Calculated properties

RPBE + harmonic transition-state theory on rescaled rev-vdW-DF2 geometries and vibrations gives N out-diffusion at the Al-terminated γ-TiAl(110) surface (indices of the four-atom cell, 1.5 N atoms/nm², from its most stable site up to 2.15 Å deep to that on the surface) (remark: not checked against measurements) a lg(k/s⁻¹) at 200 °C of -5.7, a lg(k/s⁻¹) at 300 °C of -2.4 and a lg(k/s⁻¹) at 400 °C of -0.1.
RPBE + harmonic transition-state theory on rescaled rev-vdW-DF2 geometries and vibrations predicts that O diffusion in Ir toward the stepped (211) surface (11 O* per cell, areal density 15.1 nm⁻², weakest-binding O emerging from its minimum-energy site ≤ 2.15 Å deep to its minimum-energy surface site, other O* staying adsorbed) (remark: not checked against measurements) has a lg(k/s⁻¹) at 200 °C of -12.1, a lg(k/s⁻¹) at 300 °C of -7.7 and a lg(k/s⁻¹) at 400 °C of -4.6.
transition-state theory on r2SCAN+rVV10 gives the reaction Si-O + HCl → Si-Cl + H-O of one molecule with one Si-O bond in compacted amorphous SiO$_2$ (single site chosen for a low-energy product: bond length 1.65 Å, Si under attack with 4 O neighbors, departing O with 2 Si neighbors and a bond angle of 123°) (remark: not checked against measurements; the glass is a bond-switching model; may be several orders of magnitude too high; no tunnelling or back reaction) an intrinsic rate constant at 25 °C with the molecule in place at the bond (log10 of the value in s⁻¹) of 3.4 and a log10 of the reaction rate per bond in s⁻¹ at 25 °C, in equilibrium with the gas at 1 bar of -13.3.
transition-state theory on r2SCAN+rVV10 gives the reaction Te-O + H2O → Te-OH + H-O of one molecule with one Te-O bond in TeO$_2$ in the amorphous state (for one representative 2.13 Å Te–O bond, attacked Te coordinated by 4 O, leaving O by 2 Te, Te–O–Te angle 132°) (remark: not checked against measurements; a learned potential made the glass; other bonds change too; may be several orders of magnitude too high; no tunnelling or back reaction) an intrinsic rate constant at 25 °C with the molecule in place at the bond (log10 of the value in s⁻¹) of -7.1 and a log10 of the reaction rate per bond in s⁻¹ at 25 °C, in equilibrium with the gas at 1 bar of -12.7.
r2SCAN+rVV10 + harmonic transition-state theory on rescaled rev-vdW-DF2 geometries and vibrations gives inward hopping of N at the Mo (111) facet (initial state: most stable subsurface site down to 2.15 Å, final state: most stable site 2.15–4.3 Å deep, moving atom: the most weakly adsorbed of 5 N per cell (9.7 nm⁻²), others remain adsorbed) (remark: not checked against measurements; the layer reconstructs the surface, and other reconstructions may be lower; metastable, as a structure with one of the layer's atoms under the surface lies lower; a whole plane shifted sideways, so it may depend on the slab's size; a lower minimum on the outer side makes the barrier from there higher; the saddle leads to a state with another adatom moved) a lg(k/s⁻¹) at 200 °C of -0.5, a lg(k/s⁻¹) at 300 °C of 1.9 and a lg(k/s⁻¹) at 400 °C of 3.6.
rev-vdW-DF2 + harmonic transition-state theory predicts that inward diffusion of H at the TiN(100) surface (1.4 H atoms/nm², from its most stable site up to 2.15 Å deep to that 2.15 to 4.3 Å deep, no tunneling) (remark: not checked against measurements) has a lg(k/s⁻¹) at 200 °C of 2.4, a lg(k/s⁻¹) at 300 °C of 4.3 and a lg(k/s⁻¹) at 400 °C of 5.7.
RPBE + harmonic transition-state theory on rescaled rev-vdW-DF2 geometries and vibrations gives inward hopping of S at the Ta (110) facet (S at 1.6 at./nm², from its strongest binding site on the surface to its strongest within 2.15 Å below it) (remark: not checked against measurements; the saddle leads to a state with a displaced host atom) a lg(k/s⁻¹) at 200 °C of -23.9, a lg(k/s⁻¹) at 300 °C of -17.6 and a lg(k/s⁻¹) at 400 °C of -13.2.
RPBE + harmonic transition-state theory on rescaled rev-vdW-DF2 geometries and vibrations predicts that diffusion of O toward the bulk at the Co/Si-terminated CoSi(100) surface (most weakly bound O adatom at a coverage of 10.3 atoms/nm² (8 per cell), the rest remaining adsorbed, from its most stable surface site to its most stable subsurface site within 2.15 Å of the surface) (remark: not checked against measurements; metastable, as a structure with a displaced host atom lies lower; the highest saddle may be that of a move along the surface; the saddle leads to a state with another adatom moved) has a lg(k/s⁻¹) at 200 °C of -2.2, a lg(k/s⁻¹) at 300 °C of 0.5 and a lg(k/s⁻¹) at 400 °C of 2.4.
BEEF-vdW + harmonic transition-state theory on rescaled rev-vdW-DF2 geometries and vibrations predicts that B diffusion toward the bulk at the Si-terminated ZrSi$_2$(021) surface (axes c < a < b, 1.6 B atoms/nm², from its most stable site up to 2.58 Å deep to that 2.58 to 5.16 Å deep) (remark: not checked against measurements; metastable, as a structure with a displaced host atom lies lower; the saddle leads to a state with a displaced host atom) has a lg(k/s⁻¹) at 200 °C of -1.3, a lg(k/s⁻¹) at 300 °C of 1.2 and a lg(k/s⁻¹) at 400 °C of 2.9.
r2SCAN+rVV10 + harmonic transition-state theory on rescaled rev-vdW-DF2 geometries and vibrations predicts that outward C diffusion at TiSi(210) (Si/Ti termination) (axes b < c < a, 1.0 C atoms/nm², from its most stable site 2.15 to 4.3 Å deep to that up to 2.15 Å deep) (remark: not checked against measurements) has a lg(k/s⁻¹) at 200 °C of -2.7, a lg(k/s⁻¹) at 300 °C of 0.0 and a lg(k/s⁻¹) at 400 °C of 2.0.
RPBE + harmonic transition-state theory on rescaled rev-vdW-DF2 geometries and vibrations predicts that F out-diffusion at the Rh(111) surface (the most weakly bound atom of an adsorbed layer of 5.3 F atoms/nm² (3 per cell), with the others left on the surface, from its most stable site 2.15 to 4.3 Å deep to that on the surface) (remark: not checked against measurements; a host atom moved far off its site; metastable, as a structure with a displaced host atom lies lower; a lower route may have been missed) has a lg(k/s⁻¹) at 200 °C of 2.9, a lg(k/s⁻¹) at 300 °C of 4.5 and a lg(k/s⁻¹) at 400 °C of 5.6.
transition-state theory on r2SCAN+rVV10 predicts that the reaction Si-O + H2O → Si-OH + H-O of one molecule with one Si-O bond in amorphous TiSi2O6 (at one 1.61 Å bond picked as typical, with the attacked Si bonded to 4 O, and the leaving O to 2 Si at an angle of 155° to the bond) (remark: not checked against measurements; a learned potential made the glass; other bonds change too; may be several orders of magnitude too high; the search is unsure in glasses with a metal; includes the molecule's move from another atom, where it may react more easily; no tunnelling or back reaction) has an intrinsic rate constant at 25 °C with the molecule in place at the bond (log10 of the value in s⁻¹) of -15.9.